{"formula": "HfTiNb2O8", "sg": "Cm", "xc": "PBE+rVV10L", "remark": "doubtful", "density of states within about 0.4 eV of the Fermi level [states/eV per atom]": 0.206}